Crystal & Symmetry & System & Functional & E$_{vac}$ − E$_{F}$ [eV] & lab value \\
\hline
BaBi$_{3}$ & C2/m, #12 & (100) surface plane & r2SCAN meta-GGA & 3.70 & - \\
Ti2MnOs & Fm-3m & (331) surface & r2SCAN meta-GGA & 4.16 & - \\
Ba$_{6}$Au$_{3}$Sb & Amm2, #38 & (010) surface plane & r2SCAN meta-GGA & 2.57 & - \\
CsAu2Bi2 & C2/m & (112) surface & r2SCAN+rVV10 & 3.62 & - \\
Hf$_{2}$N & P4$_{2}$/mnm, #136 & (211) surface plane & DFT (PBEsol) & 3.41 & - \\
Ti$_{5}$TaN$_{6}$ & C2/m, #12 & (10-1) surface plane & r2SCAN meta-GGA & 2.77 & - \\
Li$_{3}$Al$_{2}$ & R-3m, #166 & (01-12) surface plane & r2SCAN meta-GGA & 3.08 & - \\
MoRhP & Pnma, #62 & (111) surface plane & r2SCAN meta-GGA & 4.53 & - \\
Sc$_{2}$Pd$_{5}$Ge$_{3}$ & Cmc2$_{1}$, #36 & (110) surface plane & r2SCAN meta-GGA & 3.91 & - \\
CaCu5-type LaNi5 & P6/mmm & (21-31) surface & r2SCAN meta-GGA & 3.74 & LaNi5 (phase not stated): work function 3.47 eV (1200 to 1450 K, thermionic, at maximum emission current, thermionic emission) \\
Ni$_{3}$RhSi$_{8}$ & Pm-3m, #221 & (111) surface plane, spin polarization neglected & r2SCAN meta-GGA & 4.80 & - \\
Nb$_{3}$Cu$_{2}$ & I4/mmm, #139 & (110) surface plane & DFT (PBEsol) & 4.62 & - \\